Pb3SrS4 [Pm-3m, cubic] by HSE06 → calculated band gap 0.81 eV
AlGa2P2Sb [I-4m2, tetragonal] by PBEsol → B0 72 GPa
PbAl2Br6 [R3, rhombohedral], at the lattice parameters of Ga2PbBr6 by HSE06+D3 → calculated band gap 3.29 eV
ScLiK2I2Br4 [I4/m, tetragonal] by PBEsol (remark: without LO-TO splitting) → highest optical phonon frequency at Γ 258 1/cm
ordered Ta0.75Nb0.25CoGe [P-43m, cubic], ε = +1% along [110], all other strain components zero by HSE06 (remark: without LO-TO splitting) → highest optical phonon frequency at Γ 321 1/cm
Ga2AlN2As [P3m1], on the lattice of Ga2AlN2P by HSE06 → softest optical mode frequency at q = 0 (negative if unstable) 66.00 1/cm
BaSrAl4 [Imm2] by HSE06 → density of electronic states g(E) within roughly 0.2 eV on either side of the Fermi level 0.118 states/eV per atom
SrAg2GaAl [Imm2] by rev-vdW-DF2 → density of electronic states g(E) within roughly 0.2 eV on either side of the Fermi level 0.481 states/eV per atom